Q: What does rVV10 give for monoclinic Sc3BrCl2I6 in Cm?
A: The Voigt–Reuss–Hill shear modulus is 3.09 GPa, the modulus of elasticity (Hill average) is 8.39 GPa, the max. Γ phonon freq. (computed cell) is 410.7 cm-1, the mixing enthalpy with respect to Cm ScBrI2 and Cm ScClI2 is 0.142 meV/atom and the Poisson's ratio νH in the Hill approximation is 0.356.

Q: What does PET-MAD-S 1.6 (machine-learned potential) give for monoclinic ordered In0.25Ga0.75As0.25Sb0.75 in Cm?
A: The Voigt–Reuss–Hill shear modulus is 24.93 GPa, the modulus of elasticity (Hill average) is 63.09 GPa, the Poisson's ratio νH in the Hill approximation is 0.265, the isotropic aggregate VP is 3.406 km/s, the S-wave velocity of the polycrystalline material is 1.925 km/s and the θD^el is 222.3 K.

Task: estimate the PET-MAD-S 1.6 (machine-learned potential) result for CsCdYF6 in P312.
Answer: Voigt–Reuss–Hill shear modulus 9.22 GPa, modulus of elasticity (Hill average) 24.88 GPa, stiffness matrix element C11 52.70 GPa, stiffness matrix element C12 35.83 GPa, stiffness matrix element C13 18.00 GPa and stiffness matrix element C33 26.20 GPa

Q: What does SevenNet-l3i5+D3(BJ) (machine-learned potential) give for monoclinic ordered BeZnTe1.5S0.5 in Pm?
A: The Voigt–Reuss–Hill shear modulus is 23.68 GPa, the modulus of elasticity (Hill average) is 61.77 GPa, the max. Γ phonon freq. (computed cell) is 473.2 cm-1, the mixing enthalpy with respect to Pmn21 BeZnTe2 and Pmn21 BeZnS2 is 56.61 meV/atom, the Poisson's ratio νH in the Hill approximation is 0.304 and the isotropic aggregate VP is 4.045 km/s.

Task: estimate the r²SCAN result for trigonal CrCoSe2 in P-31m (remark: doubtful).
Answer: Voigt–Reuss–Hill shear modulus 33.66 GPa, modulus of elasticity (Hill average) 90.75 GPa, stiffness matrix element C11 144.2 GPa, stiffness matrix element C12 78.87 GPa, stiffness matrix element C13 75.86 GPa and stiffness matrix element C33 145.1 GPa

Q: What does GGA-PBEsol give for tetragonal Ba2ScO4 in I4/mmm?
A: The Voigt–Reuss–Hill shear modulus is 49.21 GPa, the modulus of elasticity (Hill average) is 127.0 GPa, the stiffness matrix element C11 is 186.7 GPa, the stiffness matrix element C12 is 53.70 GPa, the stiffness matrix element C13 is 64.19 GPa and the stiffness matrix element C33 is 172.1 GPa.

Q: What does PET-OMat-S (machine-learned potential) give for orthorhombic Sc9NiPd2 in Immm?
A: The Voigt–Reuss–Hill shear modulus is 32.66 GPa, the modulus of elasticity (Hill average) is 83.45 GPa, the max. Γ phonon freq. (computed cell) is 240.1 cm-1, the mixing enthalpy with respect to Immm Sc3Ni and Immm Sc3Pd is 5.630 meV/atom, the Poisson's ratio νH in the Hill approximation is 0.277 and the isotropic aggregate VP is 4.862 km/s.

Task: estimate the r²SCAN result for monoclinic Zn2Si2Bi3Sb in C2.
Answer: Voigt–Reuss–Hill shear modulus 26.24 GPa, modulus of elasticity (Hill average) 66.70 GPa, Poisson's ratio νH in the Hill approximation 0.271, isotropic aggregate VP 3.579 km/s, S-wave velocity of the polycrystalline material 2.005 km/s and θD^el 214.4 K

Task: estimate the MACE-MPA-0 (machine-learned potential) result for monoclinic Sr6Ir3Zn2Cd in Cm.
Answer: Voigt–Reuss–Hill shear modulus 10.94 GPa, modulus of elasticity (Hill average) 28.39 GPa, max. Γ phonon freq. (computed cell) 203.9 cm-1, mixing enthalpy with respect to R3m Sr2IrZn and R3m Sr2IrCd 0.107 meV/atom, Poisson's ratio νH in the Hill approximation 0.297 and isotropic aggregate VP 2.634 km/s

Task: estimate the SevenNet-l3i5 (machine-learned potential) result for tetragonal SrAuZnSi2 in I-4m2.
Answer: Voigt–Reuss–Hill shear modulus 22.91 GPa, modulus of elasticity (Hill average) 62.32 GPa, stiffness matrix element C11 105.9 GPa, stiffness matrix element C12 42.57 GPa, stiffness matrix element C13 66.21 GPa and stiffness matrix element C33 117.5 GPa

Q: What does PET-OMAD-S (machine-learned potential) give for monoclinic Ba2SrAl2As4 in C2/m?
A: The Voigt–Reuss–Hill shear modulus is 23.09 GPa, the modulus of elasticity (Hill average) is 57.95 GPa, the Poisson's ratio νH in the Hill approximation is 0.255, the isotropic aggregate VP is 3.815 km/s, the S-wave velocity of the polycrystalline material is 2.188 km/s and the θD^el is 240.1 K.

Q: What does MACE-MPA-0 (machine-learned potential) give for orthorhombic Ti3Fe3Ir3InGa2 in Imm2?
A: The Voigt–Reuss–Hill shear modulus is 71.83 GPa, the modulus of elasticity (Hill average) is 189.7 GPa, the max. Γ phonon freq. (computed cell) is 238.1 cm-1, the mixing enthalpy with respect to F-43m TiFeIrGa and F-43m TiFeIrIn is 10.47 meV/atom, the Poisson's ratio νH in the Hill approximation is 0.320 and the isotropic aggregate VP is 4.940 km/s.